Calculated properties

a single Ru adatom on Cu(111) with Pt in a quarter of its top layer was studied in r²SCAN+rVV10 (remark: the added element's arrangement is assumed), where its nearest-neighbor Cu distance at the saddle point of the minimum-barrier hop equals 2.38 Å, its adatom height at the transition state of the easiest hop, relative to the clean surface's outermost atom equals 1.81 Å, its Bader charge at the saddle point of the lowest-barrier hop equals 0.24 e and its magnitude of the Hirshfeld atomic spin population N↑ − N↓ of the adatom at the easiest hop's saddle point equals 2.67 μ_B.